Computed values

According to r²SCAN, tetragonal Hf4PdPt (space group P4/mmm) has a states at Fermi level with spin-orbit coupling of 0.51 per eV per atom. At the r²SCAN level, hexagonal Eu3ReO6(BO3) (space group P6_3) shows a states at Fermi level with spin-orbit coupling of 0.88 per eV per atom. According to r²SCAN, L11 PtCu (space group R-3m) has a states at Fermi level with spin-orbit coupling of 0.39 per eV per atom and a cohesive energy with spin-orbit coupling of 4.70 eV/atom. According to r²SCAN+rVV10, Au2GaBr6 (space group C2/c) has a states at Fermi level with spin-orbit coupling of 0.22 per eV per atom.